Calculated properties

* Al$_3$As$_2$Sb (space group Cmc2$_1$), on the lattice of Ga3As2Sb: r²SCAN calculated lowest direct bandgap 1.643 eV
* ordered Sc$_{0.875}$In$_{0.125}$N (space group Cmmm): HSE06 calculated lowest direct bandgap 1.485 eV